- Sn2PtS3Se3 [P3m1], -1% uniaxial strain along [1-100]: rev-vdW-DF2 cell volume per atom 23 Å3/atom
- Mn6NiBi2 [P-62m], -3% biaxial strain in the (10-10) plane, other dimensions held: PBEsol D(E) averaged from about 0.2 eV below to about 0.2 eV above E_F 0.660 states/eV per atom, largest atomic spin magnetic moment 3.136 μ_B, energy difference ΔE with respect to the unstrained lattice 15.51 meV/atom, mean in-plane stress (negative in compression) -5.524 GPa
- Be4FeGe [F-43m]: PBEsol bulk elastic modulus 155 GPa
- Pb2ZrSnO6 [Pmm2]: HISS electron effective mass 0.35 m0
- NbMn8Ru3 [P3m1]: r2SCAN cell volume per atom 12 Å3/atom
- cubic perovskite TlNiF3: sX-LDA (remark: not the ground state) largest atomic spin magnetic moment 1.876 μ_B
- Sc3Al [Pm-3m], on the lattice of Sc3Sn: vdW-DF2 bulk elastic modulus 46 GPa
- V5RuGe2 [P-4m2]: r2SCAN+SOC calculated band gap E_g 0.0 eV